DFT results

We ran DFT (r2SCAN) on fcc Cu(311) surface (14.0-Å-thick slab) and found that its N(E) within ~0.2 eV of E$_{F}$ is 0.307 states/eV per atom.